DFT results

[r2SCAN+rVV10 + harmonic transition-state theory on rescaled r2SCAN geometries and vibrations] WSi2 (I4/mmm), N migration by the interstitial mechanism, in the fastest direction, within the (001) plane, under 1 bar each of NH3 and H2, as if the solution stayed dilute and no compound formed (remark: not checked against measurements): base-10 logarithm of the permeability in atoms per meter per second at 100 °C = -40.3, base-10 logarithm of the permeability in atoms per meter per second at 400 °C = -11.8, base-10 logarithm of the permeability in atoms per meter per second at 800 °C = 1.5
[DD-PBE0 on HSE06 geometries] β-Ga2O3 (C2/m, no. 12), nearest-neighbor Fe_{Ga}–C_{O} pair, charge +1, spin 2, on the Ga site with 6 O at a mean 2.00 Å and the O site with 3 Ga at a mean 1.87 Å, about Cs symmetry, nucleus: O with 3 Ga at 1.87 to 2.09 Å and 1 Fe at 2.01 Å, 2.01 Å from the atom with the most spin (remark: may be spin-contaminated): ¹⁷O Fermi contact term = -12.1 MHz, uniaxial hyperfine constant b of the oxygen-17 nucleus (A∥ = a + 2b) = -3.60 MHz, ¹⁷O quadrupole coupling constant = -2.53 MHz, Voronoi spin population of the atom = 0.091 electrons